Computed values

* In$_4$Pd$_2$Rh (space group #139), neutral palladium antisite on the rhodium site, 28 atoms per supercell, pure elements as reference: PET-OMat-S (machine-learned potential) E$_{form}$ -0.11 eV